Computed values

| Compound | Theory | Shortest adsorbate-surface Rh-Rh bond length [Å] | d$_{min}$(C–Rh), adsorbate C to surface Rh [Å] | d$_{min}$(Cl–Rh), adsorbate Cl to surface Rh [Å] | Intra-adsorbate Rh–C bond length [Å] | Intra-adsorbate C–O bond length [Å] | Intra-adsorbate Rh–Cl bond length [Å] |
|---|---|---|---|---|---|---|---|
| RhCl(CO) adsorbed on Rh(111) | rev-vdW-DF2 | 2.50 | 1.99 | 2.42 | 1.98 | 1.18 | 2.34 |